First-principles data

Compound, Symmetry, System, Method, Remark, ΔHf [eV per atom], observed
Ni2Pt3Co, No. 12, -, MS1, doubtful: it includes the strain energy of another functional's geometry, -0.16, -
post-perovskite magnesium metagermanate, -, -, SevenNet-0 (machine-learned potential), -, -2.03, MgGeO3 (phase not stated): formation enthalpy -1208.3 kJ/mol (298 K)
GaInNi12MoV, No. 107, -, GGA-PBEsol, -, -0.21, -
Hf2Ag7Au, Amm2, -, r²SCAN, -, 0.02, -
Al6GaAg2, No. 12, -, GGA-PBEsol, -, 0.00, -
In4Ni4CaNa, No. 2, -, HSE06, -, -0.13, -
BaSrPBr, R3m, -, GGA-PBEsol, -, -1.64, -
Sc9Al3O2, P-3m1, -, r²SCAN, -, -1.20, -
Cu2Hf, No. 191, -, r²SCAN, -, -0.14, -
W5Ta4, No. 164, -, r²SCAN+SOC, doubtful: it includes the strain energy of another functional's geometry, -0.11, -
Ge3SiC, No. 8, -, GGA-PBEsol, -, 0.35, -
GeBi2S4, No. 166, "2D form, 1-layer-thick film", r²SCAN+rVV10, -, -0.37, -
Al2IrRu3Ta2, No. 99, -, r²SCAN, -, -0.73, -
Pd13Te3, No. 227, -, PET-MAD-S 1.6 (machine-learned potential), -, -0.22, -
Ta3Zr2Ge4, No. 14, -, MACE-MPA-0 (machine-learned potential), -, -0.62, -
Cd2Mg2RbKCs2Sb4, No. 42, -, r²SCAN, -, -0.63, -
In2PSb, No. 164, -, PET-OMat-S (machine-learned potential), -, 0.02, -
SnSiO3, Cmcm, -, rev-vdW-DF2, -, -2.05, -
ZnSr2PAs, No. 11, -, PET-MAD-S 1.6 (machine-learned potential), -, -1.09, -
Zn3HgSe2Te2, No. 160, -, MACE-MPA-0 (machine-learned potential), -, -0.46, -
Cu3Au-type Pd3Pu, -, -, GGA-PBEsol, -, -0.11, -
MoTiV2S8, No. 25, -, r²SCAN+D3(BJ), -, -1.14, -
SnPtO4, C2/m, -, SevenNet-l3i5+D3(BJ) (machine-learned potential), -, -0.99, -
SnCu2Pd2, No. 12, -, r²SCAN, -, -0.25, -
MnNiN2, I-42d, -, r²SCAN, -, -0.08, -
Al3GaBAs5, No. 44, -, HSE06, doubtful: it includes the strain energy of another functional's geometry, -0.37, -
InNiCoSb, No. 4, -, HSE06, doubtful: it includes the strain energy of another functional's geometry, 0.17, -
MnInAl2Zn2S8, No. 12, -, PET-OMat-S (machine-learned potential), -, -0.80, -
Mo4Ta3, No. 139, -, r²SCAN, -, -0.20, -
Sc2CrH6, Fm-3m, -, GGA-PBEsol, -, -0.57, -
Bi2Sb2S3Se3, Pmc21, -, r²SCAN+D3(BJ)+SOC, -, -0.33, -
Pt3V2S3Se7, No. 8, "2D form, 1-layer-thick film", r²SCAN+D3(BJ), -, -0.50, -